Simulation summary

crystal & case & method & remark & thermodynamic energy threshold E$_{thr}$ at 0 K [eV] \\
\hline
the gas-phase dissociative electron attachment e⁻ + GaH(OH)2 → Ga(OH)2 + H⁻ & - & PBE0-D3(BJ)//ωB97X-D3(BJ) & not checked against measurements & 2.64 \\
electron-induced heterolytic cleavage Mo(CF$_3$)F$_5$ → Mo(CF$_3$)F$_4$⁺ + F⁻ with isomerization of the cation in the gas phase & - & PBE0-D3(BJ)//ωB97X-D3(BJ) & not checked against measurements & 9.31 \\
the gas-phase ion-pair formation e⁻ + RuHCl2 → RuCl2⁺ + H⁻ + e⁻ & - & PBE0-D3(BJ)//ωB97X-D3(BJ) & not checked against measurements & 11.31 \\
process e⁻ + IrF$_2$(OH) → IrF$_2$⁻ + OH (DEA, gas phase) & - & CCSD(T)//ωB97X-D3(BJ) & not checked against measurements & -0.17 \\
gas-phase dissociative electron attachment e⁻ + SiH2F(NsBu2) → SiH2(NsBu2) + F⁻ & - & ωB97M-V//ωB97X-D3(BJ) & not checked against measurements & 3.37 \\
gas-phase dissociative electron attachment e⁻ + Hmmp → CH3OCH2C(CH3)2⁻ (as loosely held pieces) + OH & parent molecule: 1-methoxy-2-methyl-2-propanol & r2SCAN-D4//ωB97X-D3(BJ) & not checked against measurements & 2.85 \\
dissociative electron ionisation of an isolated CoCl$_2$(C$_2$H$_4$) molecule giving neutral CoCl(C$_2$H$_4$), Cl⁺ and 2 outgoing electrons & - & CCSD(T)//ωB97X-D3(BJ) & not checked against measurements & 15.87 \\
gas-phase dissociative ionization e⁻ + AlPhCl → AlCl⁺ + Ph + 2 e⁻ & - & PBE0-D3(BJ)//ωB97X-D3(BJ) & not checked against measurements & 11.11 \\
gas-phase dissociative electron attachment e⁻ + WOF4(OMe2) → WF4(OMe2)⁻ (as loosely held pieces) + O & - & r2SCAN-D4//ωB97X-D3(BJ) & not checked against measurements & 6.23 \\
gas-phase ion-pair formation e⁻ + MeC≡CMe → CH3CC⁻ + CH3⁺ + e⁻ & parent molecule: 2-butyne & CCSD(T)//ωB97X-D3(BJ) & not checked against measurements & 12.40 \\
the gas-phase dissociative electron attachment e⁻ + Sn(iPr)(NMe2)2 → Sn(iPr)(NMe2)⁻ + NMe2 & - & B2GP-PLYP-D3(BJ)//ωB97X-D3(BJ) & not checked against measurements & 0.59 \\
gas-phase dissociative electron attachment e⁻ + GeCpCl3 → GeCpCl2 + Cl⁻ & - & r2SCAN-D4//ωB97X-D3(BJ) & not checked against measurements & 0.25 \\